First-principles data

At the RPBE level, TiW in Pm-3m (+2.4% uniaxial strain along [111], other dimensions held) shows a density of states within about 0.2 eV of the Fermi energy of 1.777 states/eV per atom, a ⟨v_F⟩ of 4.196 10⁵ m/s, a strain energy per atom of 6.796 meV per atom and a longitudinal stress in uniaxial tension (+) or compression (−) of 5.843 GPa.

According to PBEsol, rutile vanadium dioxide in P4₂/mnm, tetragonal (-0.8% equibiaxial strain in (100)) has a density of states within about 0.2 eV of the Fermi energy of 0.513 states/eV per atom, a near-E_F spin polarization of 75.96 %, a largest on-site spin moment of 0.995 μB, a strain energy per atom of 1.289 meV per atom and a mean biaxial stress (tension positive) of -2.336 GPa.

At the SCAN level, 1T-niobium ditelluride in P3̄m1, trigonal (-1.5% equibiaxial strain in (0001)) shows a density of states within about 0.2 eV of the Fermi energy of 0.617 states/eV per atom and a ⟨v_F⟩ of 4.941 10⁵ m/s.

At the PBE+D4 level, KAlSTe in Pmm2, orthorhombic (under 1.5 GPa) shows a density of states within about 0.2 eV of the Fermi energy of 0.055 states/eV per atom.

At the PBE level, NbWS₂Se₂ in P3m1, trigonal (-2.4% equibiaxial strain in (0001), other strain components zero) shows a density of states within about 0.2 eV of the Fermi energy of 0.453 states/eV per atom.

At the PBE level, MnP-type IrSi in Pnma (on the lattice of PtSi) shows a density of states within about 0.2 eV of the Fermi energy of 0.581 states/eV per atom.

At the LDA level, bismuth antimonide in Fm3̄m, cubic (remark: doubtful) shows a density of states within about 0.2 eV of the Fermi energy of 0.185 states/eV per atom and a ⟨v_F⟩ of 6.945 10⁵ m/s.

At the LDA level, a sheet of Mo2SeTe3 (+1.5% biaxial strain in its plane) shows a density of states within about 0.2 eV of the Fermi energy of 0.293 states/eV per atom, a strain energy per atom of 5.222 meV per atom and a mean in-plane stress (σ_xx + σ_yy)/2 (negative in compression) of 3.096 N/m.

According to LDA, HfSnTe₄ in P3̄m1, trigonal has a density of states within about 0.2 eV of the Fermi energy of 0.363 states/eV per atom.

At the PBEsol level, Mo₃Ru₃P₂ in Pm, monoclinic (under 4 GPa) shows a density of states within about 0.2 eV of the Fermi energy of 0.730 states/eV per atom.

According to WC, AlSb in I-4m2 has a density of states within about 0.2 eV of the Fermi energy of 0.388 states/eV per atom and a ⟨v_F⟩ of 11.59 10⁵ m/s.

At the LAK level, Ti₄VCN₄ in Immm, orthorhombic (-0.5% equibiaxial strain in (001)) shows a density of states within about 0.2 eV of the Fermi energy of 0.446 states/eV per atom.